DFT results

formula & system & theory & remark & forward intrinsic coercive field (maximum-slope estimate from the switching path) [MV/cm] & E_c,int from the path's maximum slope, backward direction [MV/cm] \\
\hline
polar orthorhombic (Pca21) HfO2 with Ba on 3.12% of the cation sites and compensating vacancies on 1.56% of the O sites & biaxially strained (0%) (111) film, single Hf31BaO63 SQS, coherent polarization reversal, O-crossing path through Pbcm (cation planes traversed) & PBEsol & the same calculation in r2SCAN+rVV10 missed its lab check; real films switch at far lower fields & 20.5 & 18.8 \\
polar orthorhombic (Pca21) ZrO2 with Dy on 6.25% of the cation sites and compensating vacancies on 1.56% of the O sites & zero stress, single Zr30Dy2O63 SQS, homogeneous polarization switching via Pbcm, O ions crossing the cation planes & r2SCAN & the same calculation in r2SCAN+rVV10 missed its lab check; real films switch at far lower fields & 15.8 & 14.9 \\
polar o-phase of HfO2 (Pca2₁) & (101) film, biaxial strain ε = -2%, uniform switching, oxygen passing through the cation planes via the Pbcm structure & LDA & the same calculation in r2SCAN+rVV10 missed its lab check; real films switch at far lower fields & 16.2 & 16.4 \\
polar orthorhombic (Pca21) ZrO2 with Ta on 12.5% of the cation sites and compensating vacancies on 3.12% of the cation sites & stress-free, one quasi-random Zr27Ta4O64 cell, uniform polarization reversal with oxygen crossing the cation planes, through Pbcm & r2SCAN+rVV10 & this method missed its lab check; real films switch at far lower fields & 14.9 & 15.7 \\
Gd/Ta co-substituted Pca2₁ ZrO2 (Gd on 12.5% of cation sites, Ta on 12.5% of cation sites) & unstressed, one Zr24Gd4Ta4O64 SQS, uniform polarization inversion, polar → tetragonal → reversed polar & PBEsol & the same calculation in r2SCAN+rVV10 missed its lab check; real films switch at far lower fields & 7.5 & 8.6 \\
wurtzite Zn0.67Mg0.33O in which Na replaces 4.17% of the cations and 2.08% of the O sites are left vacant for charge compensation & σ = 0, Zn30Mg16Na2O47 SQS (one configuration), homogeneous P reversal, wurtzite → h-BN-like → inverted wurtzite & LDA & the same calculation in r2SCAN+rVV10 missed its lab check; real films switch at far lower fields & 10.6 & 11.0 \\
polar orthorhombic (Pca21) HfO2 with Sr on 6.25% of the cation sites and compensating vacancies on 3.12% of the O sites & zero stress, single Hf30Sr2O62 SQS, homogeneous polarization switching via Pbcm, O ions crossing the cation planes & r2SCAN & the same calculation in r2SCAN+rVV10 missed its lab check; real films switch at far lower fields & 19.0 & 19.0 \\
wurtzite Ga0.75Sc0.25N with In on 8.33% of the cation sites & stress-free, one quasi-random Ga32Sc12In4N48 cell, uniform polarization reversal through the layered hexagonal structure & r2SCAN+rVV10 & this method missed its lab check; real films switch at far lower fields & 24.4 & 24.1 \\
Gd,F-codoped polar orthorhombic ZrO2 (Pca2₁) with Gd on 3.12% of cation sites and F on 1.56% of anion sites & unstressed, one Zr31GdO63F SQS, uniform polarization inversion, polar → tetragonal → reversed polar & PBEsol & the same calculation in r2SCAN+rVV10 missed its lab check; real films switch at far lower fields & 10.0 & 10.0 \\
wurtzite GaN with Y on 33.3% of the cation sites & (0001) film at -2% biaxial strain, one quasi-random Ga32Y16N48 cell, uniform polarization reversal through the layered hexagonal structure & PBEsol & the same calculation in r2SCAN+rVV10 missed its lab check; real films switch at far lower fields & 31.4 & 34.8 \\
polar orthorhombic (Pca21) HfO2 with Zr on 50% of the cation sites, with the dopants filling adjacent cation planes in turn, normal to the polar phase's c axis & stress-free, Hf16Zr16O64 cell, uniform polarization reversal with oxygen crossing the cation planes, through Pbcm & r2SCAN & the same calculation in r2SCAN+rVV10 missed its lab check; real films switch at far lower fields & 16.5 & 16.5 \\
polar orthorhombic (Pca21) HfO2 with Ce on 6.25% of the cation sites & (111) film at +3% biaxial strain, one quasi-random Hf30Ce2O64 cell, uniform polarization reversal with oxygen crossing the cation planes, through Pbcm & r2SCAN+rVV10 & this method missed its lab check; real films switch at far lower fields & 17.5 & 17.8 \\
Pca21-phase ZrO2 with tin on 6.25% of its cation sites and charge-uncompensated vacancies on 3.12% of its O sites & zero stress, single Zr30Sn2O62 SQS cell, homogeneous polarization switching with polar and spacer layers interchanged & LDA & the same calculation in r2SCAN+rVV10 missed its lab check; real films switch at far lower fields & 8.2 & 3.8 \\
columnar-ordered Sc-substituted wurtzite AlN (Sc on 25% of cation sites, filled columns parallel to the c axis) & Al36Sc12N48 cell at zero stress, uniform ferroelectric switching through the h-BN-like structure & LDA & the same calculation in r2SCAN+rVV10 missed its lab check; real films switch at far lower fields & 15.6 & 15.5 \\
Y/Nb co-substituted Pca2₁ ZrO2 (Y on 6.25% of cation sites, Nb on 6.25% of cation sites) & biaxially strained (-2%) (001) film, single Zr28Y2Nb2O64 SQS, coherent polarization reversal, O-crossing path through Pbcm (cation planes traversed) & PBEsol & the same calculation in r2SCAN+rVV10 missed its lab check; real films switch at far lower fields & 14.9 & 14.8 \\
neodymium-doped wurtzite AlN (25% of cation sites) & σ = 0, Al36Nd12N48 SQS (one configuration), homogeneous P reversal, wurtzite → h-BN-like → inverted wurtzite & PBEsol & the same calculation in r2SCAN+rVV10 missed its lab check; real films switch at far lower fields & 38.0 & 34.6 \\
Sc/Nb co-substituted Pca2₁ HfO2 (Sc on 12.5% of cation sites, Nb on 12.5% of cation sites) & unstressed, one Hf24Sc4Nb4O64 SQS, uniform polarization inversion, polar → tetragonal → reversed polar & PBEsol & the same calculation in r2SCAN+rVV10 missed its lab check; real films switch at far lower fields & 14.7 & 15.9 \\
germanium-doped wurtzite GaN (12.5% of the cation sites) with 4.17% compensating cation vacancies & σ = 0, Ga40Ge6N48 SQS (one configuration), homogeneous P reversal, wurtzite → h-BN-like → inverted wurtzite & r2SCAN & the same calculation in r2SCAN+rVV10 missed its lab check; real films switch at far lower fields & 37.3 & 36.0 \\